Simulation summary

| Crystal | Space group | Method | Remark | Result |
|---|---|---|---|---|
| rhenium bromide (ReBr₃) | #166 | r2SCAN+rVV10 | - | distance to the next valence band 0.00 eV |
| CuAsO₃ | #148 | r2SCAN | - | field gradient Vzz (Cu) 2.73 ×10²¹ V/m²; field gradient's asymmetry (Cu) 0.00; quadrupole coupling size (Cu) 14.5 MHz; highest NQR line (Cu) 7.26 MHz; field gradient Vzz (As) 1.83 ×10²¹ V/m²; field gradient's asymmetry (As) 0.00 |
| zirconium tantalum silicide (ZrTaSi) | #62 | r2SCAN | - | bulk modulus 171 GPa |
| Li2Sr2Nb4O13 | I4/mmm | r2SCAN | - | hole mass (in the ab plane) 2.5 m_e; hole mass (along c) 24 m_e |
| Ba₆Sr₇ intermetallic | #166 | r2SCAN | - | resistivity times mean free path along worst axis 132 ×10⁻¹⁶ Ω m²; spin polarisation of current 7 % |
| francium sodium gallium fluoride (Fr₂NaGaF₆) | #166 | r2SCAN + spin-orbit coupling | - | valence spin splitting 0.00 meV; valence spin splitting coefficient α 0.00 eV Å; conduction spin splitting 0.00 meV; conduction spin splitting coefficient α 0.00 eV Å |
| rubidium rhodium uranium selenide (RbRhUSe₃) | #63 | r2SCAN+rVV10 | - | largest spin moment within a sphere 1.61 μB; best other order less best altermagnet -16 meV per magnetic atom |
| cerium iron hydride (CeFe₂H₆) | #191 | r2SCAN | - | net magnetic moment 0.7 μB/atom |
| YRu2Ga2 | I4/mmm | r2SCAN | - | resistivity times mean free path along worst axis 67.0 ×10⁻¹⁶ Ω m²; spin polarisation of current 9 % |
| Na₂NiCO₇P | #1 | r2SCAN+U | - | net magnetic moment 0.1 μB/atom |
| LiRh intermetallic | #187 | r2SCAN | metallic, and in good metals electrons carry most of the heat | electronic thermal conductivity by Wiedemann Franz at 300 K 78 W/(m K); bulk over shear modulus 2.33; longitudinal sound speed 5.17 km/s; transverse sound speed 2.70 km/s; mean sound speed 3.02 km/s; Debye temperature 381 K; minimum lattice thermal conductivity 1.1 W/(m K) |
| Y₄PS₃ | #221 | r2SCAN | - | interband ε2 (0.5 eV) 20; interband ε2 (0.75 eV) 3.8; interband ε2 (1 eV) 1.8; interband ε2 (1.25 eV) 1.2; interband ε2 (1.5 eV) 0.94; interband ε2 (2 eV) 0.94 |
| LaPd2Au3 | Imm2 | HSE06 | - | calculated band gap 0.0 eV |
| TaNbCo | Fmmm | r2SCAN | - | unscreened plasma energy of free electrons 3.55 eV; least unscreened plasma energy over polarisations 3.40 eV; lowest plasmon 20.62 eV; plasmonic quality −ε1/ε2 at 633 nm 0.10; sunlight absorbed by an opaque piece 36 %; daylight through a 10 nm film 16 % |
| Cr2B3 | Cmcm | r2SCAN | - | mean Bader charge (Cr) 0.99 e; mean Bader charge (B) -0.66 e |
| Ca4Ni2Ga3 | C2/m | r2SCAN | - | plasma frequency 3.29 eV; rms Fermi velocity 4.46 ×10⁵ m/s; resistivity times mean free path 22.7 ×10⁻¹⁶ Ω m²; lowest plasma frequency 2.71 eV; highest plasma frequency 4.11 eV; resistivity times mean free path along best axis 16.6 ×10⁻¹⁶ Ω m² |